First-principles data

When an In atom (bonded to 4 O; to 5 O without the defect; 3.97 Å from the defect) at an O vacancy holding two H (charge +2; as one H on metal and a hydroxyl; the missing O was bonded to 2 Ga and 1 Zn; nearest metals Ga at 1.8 Å, Zn at 1.9 Å, Ga at 2.4 Å, In at 2.8 Å and Zn at 3.6 Å) in InGaZnO4 quenched into the amorphous state at 270 K ps⁻¹ is calculated with HSE06 on r2SCAN geometries (remark: such values missed their lab check, which had only other elements; a learned potential made the glass; includes a lasting rearrangement of the glass), the C_Q(¹¹⁵In) is -291 MHz.